Crystal; Theory; Remark; Result
amorphous Ge18Ga5Te77; r²SCAN+rVV10; "a learned potential made the glass; this method failed its lab check; its conductivities tend to be low"; "AF thermal conductivity at 100 K 0.122 W/mK; AF thermal conductivity at 150 K 0.126 W/mK; AF thermal conductivity at 200 K 0.127 W/mK; AF thermal conductivity at 250 K 0.128 W/mK; AF thermal conductivity at 400 K 0.129 W/mK; AF thermal conductivity at 500 K 0.129 W/mK"
Ge-As-Se glass (33 at.% As and 32 at.% Se, balance Ge); r²SCAN+rVV10; "a learned potential made the glass; this method failed its lab check; its conductivities tend to be low"; AF thermal conductivity at 600 K 0.198 W/mK
hafnium aluminum tantalum oxide glass (Al/(Hf+Al+Ta) = 0.29, Ta/(Hf+Al+Ta) = 0.2); r²SCAN+rVV10; "a learned potential made the glass; this method failed its lab check; its conductivities tend to be low"; AF thermal conductivity at 600 K 0.929 W/mK
amorphous Ga89Sn11 oxide; r²SCAN+rVV10; "a learned potential made the glass; this method failed its lab check; its conductivities tend to be low"; "AF thermal conductivity at 100 K 0.487 W/mK; AF thermal conductivity at 150 K 0.656 W/mK; AF thermal conductivity at 200 K 0.769 W/mK; AF thermal conductivity at 250 K 0.848 W/mK; AF thermal conductivity at 400 K 0.973 W/mK; AF thermal conductivity at 500 K 1.01 W/mK"
C-B glass (44 at.% B, balance C, 2.501 g/cc); r²SCAN+rVV10; "a learned potential made the glass; this method failed its lab check; its conductivities tend to be low"; AF thermal conductivity at 600 K 2.65 W/mK
amorphous Ta43Zr35La22 oxide; r²SCAN+rVV10; "a learned potential made the glass; this method failed its lab check; its conductivities tend to be low"; AF thermal conductivity at 600 K 0.936 W/mK
amorphous Hf55Al45 oxide; r²SCAN+rVV10; "a learned potential made the glass; this method failed its lab check; its conductivities tend to be low"; "AF thermal conductivity at 100 K 0.378 W/mK; AF thermal conductivity at 150 K 0.559 W/mK; AF thermal conductivity at 200 K 0.705 W/mK; AF thermal conductivity at 250 K 0.815 W/mK; AF thermal conductivity at 400 K 1.00 W/mK; AF thermal conductivity at 500 K 1.06 W/mK"
amorphous Ge25Ga12Se63; r²SCAN+rVV10; "a learned potential made the glass; this method failed its lab check; its conductivities tend to be low"; AF thermal conductivity at 600 K 0.187 W/mK
SiC0.442N0.481 glass (2.590 g/cc); r²SCAN+rVV10; "a learned potential made the glass; this method failed its lab check; its conductivities tend to be low"; "AF thermal conductivity at 100 K 0.473 W/mK; AF thermal conductivity at 150 K 0.733 W/mK; AF thermal conductivity at 200 K 0.918 W/mK; AF thermal conductivity at 250 K 1.05 W/mK; AF thermal conductivity at 400 K 1.25 W/mK; AF thermal conductivity at 500 K 1.32 W/mK"
titanium lead oxide glass (Pb/(Ti+Pb) = 0.4); r²SCAN+rVV10; "a learned potential made the glass; this method failed its lab check; its conductivities tend to be low"; "AF thermal conductivity at 100 K 0.314 W/mK; AF thermal conductivity at 150 K 0.439 W/mK; AF thermal conductivity at 200 K 0.530 W/mK; AF thermal conductivity at 250 K 0.596 W/mK; AF thermal conductivity at 400 K 0.702 W/mK; AF thermal conductivity at 500 K 0.736 W/mK"
tantalum barium oxide glass (Ta0.84Ba0.16O2.26); r²SCAN+rVV10; "a learned potential made the glass; this method failed its lab check; its conductivities tend to be low"; AF thermal conductivity at 600 K 0.682 W/mK
Se-Sb glass (5 at.% Sb, balance Se); r²SCAN+rVV10; "a learned potential made the glass; this method failed its lab check; its conductivities tend to be low"; "AF thermal conductivity at 100 K 0.119 W/mK; AF thermal conductivity at 150 K 0.124 W/mK; AF thermal conductivity at 200 K 0.126 W/mK; AF thermal conductivity at 250 K 0.127 W/mK; AF thermal conductivity at 400 K 0.128 W/mK; AF thermal conductivity at 500 K 0.128 W/mK"